{"formula": "Cr7Rb3O12(001) surface", "sg": "C2/m, monoclinic", "xc": "r²SCAN", "remark": "on (001), next to Cr, O and Rb", "DFT-r2SCAN energy of side-by-side H2 dissociation products [eV]": -0.50}
{"formula": "Co4GeP3(001) surface", "sg": "P21/m, monoclinic", "xc": "r²SCAN", "remark": "on (001), next to Co and P", "DFT-r2SCAN energy of side-by-side H2 dissociation products [eV]": -0.50}